[PBEsol on HSE06 geometries] zinc-blende GeSi in F4̄3m, H interstitial, an ordered alloy, charge 0, spin 1/2, about C3v symmetry, nucleus: Si with 4 Ge at 2.40 to 2.41 Å and 1 H at 2.54 Å, 5.92 Å from the atom with the most spin, mean of 3 alike (remark: this charge is never the stable one; probably depends on the cell's size; sensitive to the k-mesh; the isotropic part lacks core polarization): ²⁹Si Fermi contact term = -1.05 MHz, A_dip(²⁹Si) (A∥ = A_iso + 2A_dip) = -2.00 MHz